Computed values

r²SCAN run on CN3Ta2Ti2 (P3m1), on the lattice of Ta2W2CN3 finished: calculated band gap = 0.0 eV
DD-RSH-CAM run on Pb3SnS4 (Amm2) finished: calculated band gap = 1.2 eV